Calculated properties

a-GaZnO (Ga:Zn = 2:1), O atom (bonded to 2 Ga and 1 Zn; 3.24 Å from the defect) at interstitial H (charge +1; as a hydroxyl; nearest metals Ga at 2.4 Å, Zn at 2.5 Å, Zn at 2.6 Å, Ga at 2.8 Å and Ga at 3.1 Å) by r²SCAN (remark: not checked against measurements; a learned potential made the glass; without the cell's charged background, about 0.2 eV higher per unit of positive charge; with the core hole its sign may differ) -> initial-state O 1s core-level binding energy shift relative to the O average in the defect-free film 0.37 eV, defect-induced initial-state shift in the O 1s binding energy of the same atom 0.25 eV
amorphous In-Ga oxide (In:Ga = 1:1), O atom (bonded to 1 In and 2 Ga; to 2 In and 1 Ga without the defect; 3.24 Å from the defect) at interstitial H (charge +1; as a hydroxyl; nearest metals Ga at 2.5 Å, In at 2.6 Å, Ga at 2.6 Å, Ga at 2.7 Å and In at 2.8 Å) by r²SCAN (remark: not checked against measurements; a learned potential made the glass; includes a lasting rearrangement of the glass; without the cell's charged background, about 0.2 eV higher per unit of positive charge; with the core hole its sign may differ) -> initial-state O 1s core-level binding energy shift relative to the O average in the defect-free film -0.12 eV, defect-induced initial-state shift in the O 1s binding energy of the same atom 0.34 eV
a-InZnO (In:Zn = 1:3), O atom (bonded to 1 In and 3 Zn; 3.42 Å from the defect) at interstitial H (charge -1; as a hydroxyl; nearest metals In at 2.5 Å, Zn at 2.5 Å, Zn at 2.6 Å, Zn at 2.6 Å and Zn at 2.7 Å) by r²SCAN (remark: not checked against measurements; a learned potential made the glass; it may ionize in a larger cell; metals trap two of the electrons, and in HSE06 such forms are almost never as stable as charge +1; includes a lasting rearrangement of the glass; without the cell's charged background, about 0.2 eV higher per unit of positive charge; with the core hole its sign may differ) -> initial-state O 1s core-level binding energy shift relative to the O average in the defect-free film 0.03 eV, defect-induced initial-state shift in the O 1s binding energy of the same atom -0.07 eV
a-GaZnO (Ga:Zn = 1:5), O atom (bonded to 4 Zn; 3.69 Å from the defect) at interstitial H (charge +1; as a hydroxyl; nearest metals Ga at 2.5 Å, Zn at 2.6 Å, Zn at 2.9 Å, Zn at 2.9 Å and Zn at 3.0 Å) by r²SCAN (remark: not checked against measurements; a learned potential made the glass; without the cell's charged background, about 0.2 eV higher per unit of positive charge; with the core hole its sign may differ) -> initial-state O 1s core-level binding energy shift relative to the O average in the defect-free film 0.26 eV, defect-induced initial-state shift in the O 1s binding energy of the same atom 0.07 eV
amorphous phase of In-Ga-Zn-O with 1:3:6 cation stoichiometry, O atom (bonded to 1 Ga and 3 Zn; 2.93 Å from the defect) at an O vacancy with one H 3.7 Å away (charge -1; as H on metal; the missing O was bonded to 1 Ga and 3 Zn; the metals nearest to the vacant site are Ga at 1.3 Å, Ga at 1.7 Å, Zn at 2.3 Å, Zn at 3.3 Å and Zn at 3.4 Å) by r²SCAN (remark: not checked against measurements; a learned potential made the glass; metals trap two of the electrons, and in HSE06 such forms are almost never as stable as charge +1; without the cell's charged background, about 0.2 eV higher per unit of positive charge; with the core hole its sign may differ) -> initial-state O 1s core-level binding energy shift relative to the O average in the defect-free film 0.74 eV, defect-induced initial-state shift in the O 1s binding energy of the same atom 0.08 eV
am-Ga2O3, O atom (bonded to 3 Ga; 4.00 Å from the defect) (the lower in shift of 2 such) at interstitial H (charge -1; as a hydroxyl; nearest metals Ga at 2.4 Å, Ga at 2.6 Å, Ga at 3.0 Å, Ga at 3.4 Å and Ga at 3.4 Å) by r²SCAN (remark: not checked against measurements; a learned potential made the glass; metals trap two of the electrons; includes a lasting rearrangement of the glass; without the cell's charged background, about 0.2 eV higher per unit of positive charge; with the core hole its sign may differ) -> initial-state O 1s core-level binding energy shift relative to the O average in the defect-free film -0.14 eV, defect-induced initial-state shift in the O 1s binding energy of the same atom -0.67 eV
a-InGaO (In:Ga = 1:2), O atom (bonded to 2 In and 1 Ga; 2.40 Å from the defect) at an O vacancy (charge +2; the missing O was bonded to 2 Ga; nearest metals Ga at 1.9 Å, Ga at 2.7 Å, Ga at 2.8 Å, In at 2.8 Å and Ga at 3.1 Å) by r²SCAN (remark: not checked against measurements; a learned potential made the glass; without the cell's charged background, about 0.2 eV higher per unit of positive charge; with the core hole its sign may differ) -> initial-state O 1s core-level binding energy shift relative to the O average in the defect-free film -0.45 eV, defect-induced initial-state shift in the O 1s binding energy of the same atom -0.13 eV
amorphous In-Ga-Zn oxide (In:Ga:Zn = 4:1:1), O atom (bonded to 2 In, 1 Ga and 1 Zn; to 2 In and 1 Zn without the defect; 2.61 Å from the defect) at interstitial H (charge -1; as H on metal; nearest metals Zn at 1.7 Å, In at 1.8 Å, Ga at 2.8 Å, In at 3.3 Å and In at 3.4 Å) by r²SCAN (remark: not checked against measurements; a learned potential made the glass; usually not the lowest form at this charge; without the cell's charged background, about 0.2 eV higher per unit of positive charge; with the core hole its sign may differ) -> initial-state O 1s core-level binding energy shift relative to the O average in the defect-free film -0.01 eV, defect-induced initial-state shift in the O 1s binding energy of the same atom 0.16 eV